{"compound": "NaLi5P2", "space_group": "P3m1", "method": "AM05", "remark": "doubtful", "hole conductivity effective mass (directional harmonic mean) [m_0]": 0.611}
{"compound": "AlInO3", "space_group": "#8", "method": "PBEsol", "remark": "doubtful", "hole conductivity effective mass (directional harmonic mean) [m_0]": 3.323}
{"compound": "LiORbS", "space_group": "#156", "method": "AM05", "hole conductivity effective mass (directional harmonic mean) [m_0]": 2.571}
{"compound": "Mo2SeTe7W2", "space_group": "#156", "system": "(0001) biaxial strain, ε = -2%", "method": "rev-vdW-DF2", "hole conductivity effective mass (directional harmonic mean) [m_0]": 0.732, "energy relative to the unstrained structure [meV atom⁻¹]": 10.47, "average in-plane stress (tensile positive) [GPa]": -3.444}